Kr–Pt pair (neutral atoms, isolated), lab energies for Pt on stationary Kr, classical scattering off the repulsive wall of the lowest electronic state found | scalar-relativistic r2SCAN (remark: not checked against measurements) | nuclear stopping cross section at 333 eV 694 eV Å² | nuclear stopping cross section at 998 eV 1370 eV Å² | nuclear stopping cross section at 3328 eV 2630 eV Å² | nuclear stopping cross section at 9984 eV 4340 eV Å²
reaction Pt(CH3)2(Cp)* → Pt(CH3)2* + (Cp)* on Si-terminated PtSi(011) (axes b < a < c) | rev-vdW-DF2 (remark: the barrier may be far too high, as the path may not begin at the reactant's lowest pose) | platinum-carbon distance in the activated complex (bond being broken) 2.46 Å | TS imaginary mode frequency with a frozen slab (absolute value) 64 cm-1 | q_Bader(ads) at the TS -1.27 e | E_ZPE(TS) − E_ZPE(IS) -0.07 eV